First-principles data

Calculations on MnPt9Au2 (P4/mmm) (+1.5% biaxial strain in the (100) plane) with DFT (PBEsol) yield a cell volume per atom of 15 Å³ per atom.

Calculations on SrNiPb₂ (Cmcm, no. 63) (under 1.5 GPa pressure) with DFT (PBEsol) yield a cell volume per atom of 25 Å³ per atom.